1. Y8RuCu2, (110) film, about 10 Å thick (on the ordered crystal's own axes), with Gd for the outermost Y: hybrid DFT (HSE06) E_vac − EF 2.83 eV
2. Au3 Sb2 [Pbam], (010) slab, 16.8 Å thin film: r2SCAN+SOC E_vac − EF 4.69 eV
3. Cu2 Nb1 [I4/mmm], (101) slab, 10.5 Å thin film: DFT (r2SCAN) E_vac − EF 4.42 eV
4. LaIrAl2 [R3m], (11-20) surface, 6.5 Å film: vdW-DF E_vac − EF 3.35 eV
5. Au12Ge [Im-3], (001) surface, 11.5 Å film: DFT (PBEsol) E_vac − EF 5.10 eV
6. Ta2Ru [I4/mmm], (001) surface, 4.8 Å film: DFT (r2SCAN) E_vac − EF 3.72 eV
7. Ni3 Ta2 [P4/nmm], (110) slab, 8.9 Å thin film: r2SCAN+rVV10 E_vac − EF 4.84 eV
8. B2 ScIr, (110) slab, 9.0 Å thin film: DFT (PBEsol) (remark: doubtful) E_vac − EF 4.29 eV
9. Co5 Fe1 [P4/mmm], (110) slab, 5.2 Å thin film: hybrid DFT (HSE06) (remark: doubtful: the cells may be in different spin or electronic states, so their differences needn't come from the stated change) E_vac − EF 4.19 eV
10. Mo1 Pd1 Ti1 Zr1 [F-43m], (110) slab, 4.5 Å thin film: mBEEF E_vac − EF 4.01 eV
11. Ir1 Rh4 [R-3m], (10-11) slab, 4.6 Å thin film: DFT (r2SCAN) E_vac − EF 5.14 eV
12. Ga2 Mg6 N1 [Fm-3m], (111) slab, 9.9 Å thin film: rev-vdW-DF2 E_vac − EF 3.82 eV
13. Ag1 Cu1 La1 [C2/m], (110) slab, 7.7 Å thin film: hybrid DFT (HSE06) E_vac − EF 2.37 eV
14. Cu3 Ir2 [R-3m], (10-11) slab, 6.9 Å thin film: DFT-LDA E_vac − EF 5.07 eV
15. Ba6 Ca1 Sr8 [R-3], (10-11) slab, 8.6 Å thin film: TASK E_vac − EF 1.91 eV
16. Ag2 Au3 In3 [P6_3/mcm], (10-11) slab, 11.0 Å thin film: WC E_vac − EF 4.38 eV